First-principles data

LaCoGeN (space group P4/nmm) / MACE-MPA-0 (machine-learned potential) / elastic constant C44 62.50 GPa / isotropic Poisson ratio (VRH) 0.306 / polycrystalline longitudinal elastic wave velocity vl 4.997 km/s / polycrystalline transverse sound velocity 2.644 km/s / Debye temperature from elastic constants 349.6 K
CrPd5As (space group P4/mmm) / PET-OMat-S (machine-learned potential) (remark: not the ground state) / elastic constant C44 69.02 GPa / isotropic Poisson ratio (VRH) 0.343 / polycrystalline longitudinal elastic wave velocity vl 4.668 km/s / polycrystalline transverse sound velocity 2.284 km/s / Debye temperature from elastic constants 304.0 K